RuZrK2O6 (space group No. 38) was studied in PBEsol, where its lowest zone-center optical phonon frequency (negative if imaginary) equals 69.33 cm⁻¹.

Within r²SCAN, Al3PSb2 (space group I-4m2) (at 6 GPa) is found to have a lowest zone-center optical phonon frequency (negative if imaginary) of 54.69 cm⁻¹.

Within r²SCAN, HfSeH2 (space group No. 160) (-0.75% (0001) biaxial strain) is found to have a lowest zone-center optical phonon frequency (negative if imaginary) of 171.6 cm⁻¹.

TlLi2AsBr6 (space group No. 148) was studied in HSE06, where its lowest zone-center optical phonon frequency (negative if imaginary) equals 25.57 cm⁻¹.

In the lab, SiO2 (cristobalite) shows a refractive index of 1.487 (at 589 nm). In the lab, SiO2 (α-quartz, P3121) shows an electronic permittivity of 2.4. Within PBEsol, SiO2 (space group No. 72) is found to have a lowest zone-center optical phonon frequency (negative if imaginary) of -41.19 cm⁻¹, a ⟨ε∞⟩ of 2.423 and a directionally averaged long-wavelength refractive index of 1.556.

GaAuMgSr (space group No. 160) was studied in MACE-MPA-0 (machine-learned potential), where its lowest zone-center optical phonon frequency (negative if imaginary) equals 27.53 cm⁻¹.

When unstrained AlCuO2 (delafossite, R-3m) is measured, the thermal conductivity is 3.5 W/(m K) (298 K, bulk material) and the thermal conductivity is 3.5 W/(m K) (298 K). 2H delafossite AlCuO2 (-3% uniaxial deformation along [1-100]) was studied in r²SCAN, where its lowest zone-center optical phonon frequency (negative if imaginary) equals 76.80 cm⁻¹, its κl,avg (300 K) equals 72.28 W/(m K), its κL perpendicular to c at 300 K equals 66.11 W/(m K), its lattice contribution to the c-axis thermal conductivity at 300 K equals 84.61 W/(m K) and its directionally averaged lattice thermal conductivity at 300 K without isotope scattering equals 73.41 W/(m K).

Within r²SCAN, ScMnAsO (space group P4/nmm) is found to have a lowest zone-center optical phonon frequency (negative if imaginary) of 41.93 cm⁻¹.